Computed values

formula, system, method, remark, result
amorphous (SiO2)0.508(Al2O3)0.13(ZnO)0.237(BaO)0.124, -, r2SCAN+rVV10, a learned potential made the glass, 300 K min. thermal conductivity (Cahill-Pohl) 0.94 W m⁻¹ K⁻¹; high-temperature limit of the Cahill-Pohl minimum thermal conductivity 1.1 W m⁻¹ K⁻¹; longitudinal acoustic velocity 5.31 km s⁻¹; transverse speed of sound 2.88 km s⁻¹
amorphous Al2SiO5, "C on O's site, mean over sites", DFT-r2SCAN, the same calculation in HSE06 failed its lab check; a learned potential made the glass, (2+/1+) level relative to the valence band maximum 1.64 eV; (1+/0) level relative to the valence band maximum 1.85 eV; (0/1-) level relative to the valence band maximum 2.19 eV; (1-/2-) level relative to the valence band maximum 3.19 eV; (2+/0) level relative to the valence band maximum 1.75 eV; (1+/1-) level relative to the valence band maximum 2.02 eV
amorphous (ZrO2)0.461(HfO2)0.416(La2O3)0.124, -, r2SCAN+rVV10, a learned potential made the glass, Born effective charge averaged over Hf atoms 4.90 e; Born effective charge averaged over La atoms 4.32 e; Born effective charge averaged over O atoms -2.54 e; Born effective charge averaged over Zr atoms 4.97 e
amorphous Si0.94Sr0.06O0.48N0.974, -, r2SCAN+rVV10, a learned potential made the glass, "constant-volume specific heat (harmonic approximation, 500 K) 0.902 J/g·K; constant-volume specific heat (harmonic approximation, 600 K) 0.966 J/g·K"